Simulation summary

When ZrO<sub>2</sub> (polar orthorhombic, No. 29) doped with Y and Ta on 6.25% and 6.25% of the cation sites respectively (mechanically free, single SQS configuration Zr<sub>28</sub>Y<sub>2</sub>Ta<sub>2</sub>O<sub>64</sub>, uniform polarization flip, spacer layers turn polar and polar layers turn into spacers) is calculated with DFT-LDA (remark: not checked against measurements), the energy of the reversed state relative to the start, with the dopants left in place is -1.6 meV per formula unit and the spontaneous polarization (half the charge switched along c) is 56.0 μC/cm².
When ZrO<sub>2</sub> (polar orthorhombic, No. 29) doped with Sc on 6.25% of cation sites and F on 3.12% of anion sites (mechanically free, single SQS configuration Zr<sub>30</sub>Sc<sub>2</sub>O<sub>62</sub>F<sub>2</sub>, uniform polarization flip, spacer layers turn polar and polar layers turn into spacers) is calculated with r2SCAN meta-GGA (remark: not checked against measurements), the energy of the reversed state relative to the start, with the dopants left in place is 33.2 meV per formula unit and the spontaneous polarization (half the charge switched along c) is 49.4 μC/cm².
When polar orthorhombic Hf<sub>0.5</sub>Zr<sub>0.5</sub>O<sub>2</sub> with Ti substituting for 6.25% of the cations ((111) thin film, in-plane biaxial strain +1%, one Hf<sub>15</sub>Zr<sub>15</sub>Ti<sub>2</sub>O<sub>64</sub> quasirandom supercell, homogeneous ferroelectric switching along the polar/spacer layer-exchange path) is calculated with DFT (PBEsol) (remark: not checked against measurements), the energy of the reversed state relative to the start, with the dopants left in place is -0.1 meV per formula unit and the spontaneous polarization (half the charge switched along c) is 50.3 μC/cm².
When HfO<sub>2</sub> (polar orthorhombic, No. 29) doped with Lu and Ta on 3.12% and 3.12% of the cation sites respectively (mechanically free, single SQS configuration Hf<sub>30</sub>LuTaO<sub>64</sub>, uniform polarization flip, spacer layers turn polar and polar layers turn into spacers) is calculated with r²SCAN+rVV10 (remark: not checked against measurements), the energy of the reversed state relative to the start, with the dopants left in place is 0.1 meV per formula unit and the spontaneous polarization (half the charge switched along c) is 53.8 μC/cm².
We ran r2SCAN meta-GGA on Hf<sub>0.5</sub>Zr<sub>0.5</sub>O<sub>2</sub> with tungsten on 6.25% of its cation sites and charge-compensating vacancies on 3.12% of its cation sites, in the polar orthorhombic Pca2_1 phase (mechanically free, single SQS configuration Zr<sub>15</sub>Hf<sub>14</sub>W<sub>2</sub>O<sub>64</sub>, uniform polarization flip, spacer layers turn polar and polar layers turn into spacers) (remark: not checked against measurements) and found that its energy of the reversed state relative to the start, with the dopants left in place is 10.9 meV per formula unit and its spontaneous polarization (half the charge switched along c) is 53.2 μC/cm².
When Al–Si co-doped polar o-phase HfO<sub>2</sub> (Pca2_1) with Al on 6.25% and Si on 3.12% of cation sites, compensated by vacancies on 1.56% of O sites (mechanically free, single SQS configuration Hf<sub>29</sub>Al<sub>2</sub>SiO<sub>63</sub>, uniform polarization flip, spacer layers turn polar and polar layers turn into spacers) is calculated with r²SCAN+rVV10 (remark: not checked against measurements), the energy of the reversed state relative to the start, with the dopants left in place is 20.4 meV per formula unit and the spontaneous polarization (half the charge switched along c) is 36.5 μC/cm².
We ran r²SCAN+rVV10 on polar orthorhombic (Pca21) Hf0.5Zr0.5O2 with Ge on 6.25% of the cation sites ((001) film at +1% biaxial strain, one quasi-random Hf15Zr15Ge2O64 cell, uniform polarization reversal with the polar and spacer layers swapping roles) (remark: not checked against measurements) and found that its energy of the reversed state relative to the start, with the dopants left in place is -0.2 meV per formula unit and its spontaneous polarization (half the charge switched along c) is 39.9 μC/cm².
When polar orthorhombic (Pca21) Hf0.5Zr0.5O2 with Ti on 12.5% of the cation sites (stress-free, one quasi-random Hf14Zr14Ti4O64 cell, uniform polarization reversal with the polar and spacer layers swapping roles) is calculated with DFT-LDA (remark: not checked against measurements), the energy of the reversed state relative to the start, with the dopants left in place is 0.6 meV per formula unit and the spontaneous polarization (half the charge switched along c) is 57.9 μC/cm².